| crystal | symmetry | case | method | remark | result |
|---|---|---|---|---|---|
| YZnSn2 | P4/nmm | dilute Sb solute | r2SCAN | it replaces Sn | E_sol at the solubility limit 0.37 eV; relaxation volume ΔV_rel 1.0 Å³ per solute atom |
| CrNiP | Pnma | dilute Al solute | r2SCAN | it replaces P | E_sol at the solubility limit 1.15 eV; relaxation volume ΔV_rel 2.3 Å³ per solute atom |
| CoSn3 | Cmce | dilute Mn impurity | r2SCAN | it replaces Co | E_sol at the solubility limit 0.51 eV; relaxation volume ΔV_rel 8.8 Å³ per solute atom; solute magnetic moment 3.5 μ_B |
| hexagonal WC | P-6m2 | dilute P solute | r2SCAN | it replaces C | E_sol at the solubility limit 1.49 eV; relaxation volume ΔV_rel 8.3 Å³ per solute atom |
| WC-type MoN | - | dilute Te impurity | r2SCAN | it replaces Mo | E_sol at the solubility limit 6.15 eV; relaxation volume ΔV_rel 9.4 Å³ per solute atom |
| Zr2TaRu5Si2 | P4/mbm | dilute W impurity | r2SCAN | it replaces Ta | E_sol at the solubility limit 0.61 eV; relaxation volume ΔV_rel -1.4 Å³ per solute atom |
| Hf2AlSi2 | Immm | dilute P solute | r2SCAN | it replaces Si | E_sol at the solubility limit 1.35 eV; relaxation volume ΔV_rel -2.2 Å³ per solute atom |
| YB4 | P4/mbm | dilute Ta solute on Y's site | r2SCAN | - | E_sol at the solubility limit 3.20 eV; relaxation volume ΔV_rel -6.5 Å³ per solute atom |
| ZrCu4Ag | F-43m | dilute Mn impurity | r2SCAN | it replaces Ag | E_sol at the solubility limit 0.19 eV; relaxation volume ΔV_rel -0.4 Å³ per solute atom; solute magnetic moment 4.1 μ_B |
| L10 CoPt | P4/mmm | dilute Ag solute | r2SCAN | it replaces Co | E_sol at the solubility limit 0.73 eV; relaxation volume ΔV_rel 7.4 Å³ per solute atom |
| Cu9In4 | P-43m | dilute Al impurity | r2SCAN | it replaces In | E_sol at the solubility limit 0.09 eV; relaxation volume ΔV_rel -6.0 Å³ per solute atom |
| SrIn4 | I4/mmm | dilute Ga solute | r2SCAN | it replaces In | E_sol at the solubility limit 0.09 eV; relaxation volume ΔV_rel -10.7 Å³ per solute atom |